Computed values

amorphous In-Zn oxide (In:Zn = 1:2), O atom (bonded to 4 In; 2.64 Å from the defect) at an O vacancy (charge 0; the missing O was bonded to 2 In and 2 Zn; nearest metals In at 1.5 Å, Zn at 1.9 Å, In at 2.6 Å, Zn at 3.0 Å and Zn at 3.0 Å); r2SCAN meta-GGA (remark: not checked against measurements; a learned potential made the glass; with the core hole its sign may differ); O 1s binding energy shift in the initial-state approximation, relative to the O mean in the pristine film -0.38 eV; O 1s binding energy shift in the initial-state approximation, relative to the same atom without the defect 0.07 eV
amorphous In-Ga-Zn-O (In:Ga:Zn = 10:1:1), O atom (bonded to 4 In; 3.90 Å from the defect) at interstitial H (charge +1; as a hydroxyl; nearest metals In at 2.5 Å, In at 2.6 Å, In at 2.8 Å, In at 2.9 Å and In at 2.9 Å); r2SCAN meta-GGA (remark: such values missed their lab check; a learned potential made the glass; the structure isn't a minimum in HSE06; includes a lasting rearrangement of the glass); oxygen-17 quadrupolar coupling C_Q 1.69 MHz; asymmetry η_Q of the quadrupole coupling tensor 0.39
Rh on Ta's site in amorphous Ir45Ta55, mean over sites; PBEsol on r2SCAN geometries (remark: not checked against measurements; a learned potential made the glass; only 2 sites gave a value; sites were chosen for an easy hop of the host's atom); impurity–vacancy binding energy with a neighboring V_Ta (positive values mean attraction) -0.74 eV; barrier to jump into a neighbouring Ta vacancy 0.51 eV
TiN(111), with a full layer of O in the places of the next N, and H on one O in three, surface Ti atom (bonded to 3 O, and to O of the adsorbate; 0.6 Å above the adsorbate-free surface's top heavy atom) beside intact adsorbed OH, coverage 1.08 per nm²; PBEsol ΔSCF on r2SCAN+rVV10 geometries (remark: its lab check passed, but had no case like this; an idealized termination; at best metastable, as a reacted form is lower; a bond of the surface opens); Ti 2p3/2 CLS relative to the substrate component 1.13 eV
amorphous In-Ga-Zn-O (In:Ga:Zn = 2:1:2), Ga atom (with a share of the trapped electrons; neighbours O at 1.85, 1.90 and 1.94 Å; nearest metal Ga at 2.54 Å; 1.61 Å from the defect) at an O vacancy (charge 0; the missing O was bonded to 1 In and 2 Ga; nearest metals Ga at 1.6 Å, Ga at 1.6 Å, In at 2.7 Å, Ga at 3.2 Å and Zn at 3.3 Å); r2SCAN meta-GGA (remark: a learned potential made the glass); sphere-projected s population difference for the same atom (defective minus defect-free) 0.07
sapphire (Al2O3); r2SCAN meta-GGA; lattice parameter along the a axis 4.754 angstrom; lattice constant c 12.980 angstrom; vs observed: a = 4.758 Å (sapphire)
gaseous HfCl(OMe)2, name: chlorodimethoxohafnium; ωB97M-V//ωB97X-D3(BJ); cation relaxation energy (E_relaxed − E_neutral geometry) -0.27 eV; E(anion, optimized) − E(anion, neutral geometry) -0.02 eV
hafnon (HfO4Si), W_{i} defect; HSE06 hybrid DFT (remark: a lower state may be missing; this method missed its lab check on levels); zero-phonon line (ZPL) for electron capture at q = +3 4.00 eV; reorganization energy for electron capture by the q = +3 defect 0.94 eV; mean phonon energy ħω for electron capture at q = +3 78 meV; HR factor S, lower limit (e⁻ capture, charge state +3) 12.0; classical activation energy for non-radiative electron capture by a centre of charge +3 2.51 eV; photoluminescence peak energy for radiative recombination of a conduction-band electron with the defect in charge state +3 3.06 eV
amorphous Nb2O5 network, one H2 molecule, at one cell's lowest site, centred 2.62 Å from the nearest atom of the undisturbed glass, closest contact H to O 2.45 Å; rev-vdW-DF2 on r2SCAN+rVV10 geometries (remark: not checked against measurements; a learned potential made the glass); solution energy E_sol (gas-phase reference, negative = bound) -0.17 eV
elementary step SiH4* → SiH3* + H* on O-covered Mo(110) with 8.0 preadsorbed O atoms per nm², 1.12 nm² cell; r2SCAN+rVV10//rev-vdW-DF2 (remark: the same calculation in rev-vdW-DF2 missed its lab check on clean surfaces' barriers; the layer rearranges into a higher form than its reference, and a lower one may exist; the top lies below the separated reactants or products); energy of the activated complex relative to the reactant in the gas phase -2.27 eV
electron-impact cracking of Ta(O)H2 gas to Ta(O)H⁺ + H + 2e⁻; CCSD(T)//ωB97X-D3(BJ) (remark: not checked against measurements; some of this molecule's thresholds have a large triples correction; a ground state's spin is unsure); thermodynamic threshold (T = 0 K) 10.94 eV
gaseous Zr(SH), name: (sulfanyl)zirconium; binary-encounter-Bethe (BEB) theory on Hartree-Fock orbitals with an ωB97M-V threshold (remark: not checked against measurements; Hartree-Fock's electronic state may differ from DFT's; a ground state's spin is unsure); ionization rate constant K_iz for Maxwellian electrons at T_e = 2 eV 1.9e-15 m³/s; ionization rate constant K_iz for Maxwellian electrons at T_e = 3 eV 8.7e-15 m³/s; ionization rate constant K_iz for Maxwellian electrons at T_e = 5 eV 3.4e-14 m³/s; ionization rate constant K_iz for Maxwellian electrons at T_e = 10 eV 1.2e-13 m³/s
β-Si3N4 (0001) surface without adsorbates, Al atom (bonded to 3 Cl, and to N of the surface) of intact adsorbed AlCl3, coverage 0.67 per nm²; HSE06 ΔSCF on r2SCAN+rVV10 geometries (remark: not checked against measurements; the surface is metastable, as it has a lower form; at best metastable, as a reacted form is lower); aluminum 2p3/2 core-electron binding energy shift (ΔCEBE) from Al bonded to 3 Cl in gaseous AlCl3 -1.35 eV
amorphous In-Ga oxide (In:Ga = 1:1), O atom (neighbours Ga at 1.98 Å (which has 5 O), In at 2.18 Å (6 O), In at 2.24 Å (6 O), In at 2.45 Å (4 O); 3.63 Å from the defect) at an O vacancy holding one H (charge -1; as H on metal; the missing O was bonded to 3 In; nearest metals In at 1.7 Å, In at 1.9 Å, In at 2.4 Å, Ga at 3.4 Å and In at 3.4 Å); LAK ΔSCF on r2SCAN geometries (remark: not checked against measurements; a learned potential made the glass; metals trap two of the electrons, and in HSE06 such forms are almost never as stable as charge +1; without the cell's charged background, about 0.2 eV higher per unit of positive charge); ΔBE(O 1s) relative to the O mean in the defect-free film -0.44 eV
the reaction SiH2N(CH3)2* → N(CH3)2* + SiH2* on Si-terminated HfSi(210) (axes b < c < a); harmonic transition-state theory on optB88-vdW//rev-vdW-DF2 (remark: the same calculation in rev-vdW-DF2 missed its lab check on barriers); decadic logarithm of the forward rate coefficient in s⁻¹ at 200 °C 5.4; decadic logarithm of the forward rate coefficient in s⁻¹ at 300 °C 6.9; decadic logarithm of the forward rate coefficient in s⁻¹ at 400 °C 7.9; log10(k_rev/s⁻¹) at 300 °C, per site at unit coverages 8.1
AlB2-type B2Lu, r2SCAN structure; r2SCAN + spin-orbit coupling + Boltzmann transport with a constant mean free path (remark: the same calculation in r2SCAN missed its lab check); low-field ordinary Hall constant at 295 K for a field applied along the a direction (positive if hole-like) 0.403 ×10⁻¹⁰ m³/C; normal Hall coefficient at 295 K in a weak magnetic field parallel to c (negative for n-type conduction) -0.577 ×10⁻¹⁰ m³/C; low-field ordinary Hall constant at 295 K, averaged over field directions (positive if hole-like) 0.076 ×10⁻¹⁰ m³/C